DFT results

Compound & Symmetry & Method & Result \\
\hline
V$_{5}$MoAl$_{2}$ & P$\bar{4}$m2 & DFT (r2SCAN) & avg. Bader vol. (V) 12.8 Å³; avg. Bader vol. (Mo) 21.0 Å³; avg. Bader vol. (Al) 13.2 Å³ \\
Ba$_{3}$Pd$_{2}$Sn$_{2}$ & Pbcm & DFT (r2SCAN) & avg. Bader vol. (Ba) 29.5 Å³; avg. Bader vol. (Pd) 27.2 Å³; avg. Bader vol. (Sn) 37.3 Å³ \\
Ag$_{4}$HgCl$_{7}$ & P$\bar{1}$ & r²SCAN+rVV10 & avg. Bader vol. (Ag) 18.3 Å³; avg. Bader vol. (Hg) 21.8 Å³; avg. Bader vol. (Cl) 25.6 Å³ \\
RbCeRuH6 & F-43m & DFT (r2SCAN) & avg. Bader vol. (Rb) 21.0 Å³; avg. Bader vol. (Ce) 22.1 Å³; avg. Bader vol. (Ru) 16.4 Å³; avg. Bader vol. (H) 8.7 Å³ \\
ZrMnRu$_{2}$ & P4/mmm & DFT (r2SCAN) & avg. Bader vol. (Zr) 12.1 Å³; avg. Bader vol. (Mn) 11.6 Å³; avg. Bader vol. (Ru) 19.1 Å³ \\
SrZnO$_{2}$ & I$\bar{4}$2d & DFT (r2SCAN) & avg. Bader vol. (Sr) 16.7 Å³; avg. Bader vol. (Zn) 10.8 Å³; avg. Bader vol. (O) 14.7 Å³ \\
Ti$_{2}$Cr$_{4}$C$_{3}$As$_{3}$ & C2/c & DFT (r2SCAN) & avg. Bader vol. (Ti) 8.6 Å³; avg. Bader vol. (Cr) 9.1 Å³; avg. Bader vol. (C) 11.8 Å³; avg. Bader vol. (As) 19.2 Å³ \\
Pt$_{4}$InB & C2/c & DFT (r2SCAN) & avg. Bader vol. (Pt) 17.8 Å³; avg. Bader vol. (In) 14.3 Å³; avg. Bader vol. (B) 5.3 Å³ \\